Within vdW-DF3-opt1, Ti3InN (Pm-3m) (+1% biaxial strain in the (001) plane) is found to have an energy relative to the unstrained structure of 0.541 meV/atom and a half-trace of the in-plane stress tensor (compression negative) of 1.117 GPa.